La2AgAl [Pmm2] was studied in DFT (r2SCAN), where its width of the hyperbolic region equals 0.00 eV and its interband ε$_2$ averaged over 800–2500 nm equals 44.
Within DFT (r2SCAN), MoIr$_2$Zn [P4/mmm] is found to have a width of the hyperbolic region of 0.00 eV and an interband ε$_2$ averaged over 800–2500 nm of 29.
Within DFT (r2SCAN), Y$_2$Pt$_4$AgGe$_3$ [P$\bar{4}$m2] is found to have a width of the hyperbolic region of 0.00 eV and an interband ε$_2$ averaged over 800–2500 nm of 33.
Within DFT (r2SCAN), Zr4IrN2 [Cmcm] is found to have a width of the hyperbolic region of 0.00 eV and an interband ε$_2$ averaged over 800–2500 nm of 39.
MgZr$_2$Rh [P4mm] was studied in DFT (r2SCAN), where its width of the hyperbolic region equals 0.00 eV and its interband ε$_2$ averaged over 800–2500 nm equals 43.
Within DFT (r2SCAN), Ti$_4$GeSbN$_2$ [P$\bar{6}$m2] is found to have a width of the hyperbolic region of 0.00 eV and an interband ε$_2$ averaged over 800–2500 nm of 36.
Within DFT (r2SCAN), MgIn$_2$Sn$_5$ [Imm2] is found to have a width of the hyperbolic region of 0.00 eV and an interband ε$_2$ averaged over 800–2500 nm of 94.
Cu$_2$Zn$_3$Al [Fddd] was studied in DFT (r2SCAN), where its width of the hyperbolic region equals 0.00 eV and its interband ε$_2$ averaged over 800–2500 nm equals 36.
WPd$_4$Cu [Pmmm] was studied in DFT (r2SCAN), where its width of the hyperbolic region equals 0.00 eV and its interband ε$_2$ averaged over 800–2500 nm equals 44.
Within DFT (r2SCAN), ScZr3Nb [P-1] is found to have a width of the hyperbolic region of 0.00 eV and an interband ε$_2$ averaged over 800–2500 nm of 55.
Within DFT (r2SCAN), Ba$_4$Pt$_2$In$_3$ [C2/m] is found to have a width of the hyperbolic region of 0.00 eV and an interband ε$_2$ averaged over 800–2500 nm of 32.
Within DFT (r2SCAN), Zr8Sn2Sb [C2/m] is found to have a width of the hyperbolic region of 0.00 eV and an interband ε$_2$ averaged over 800–2500 nm of 39.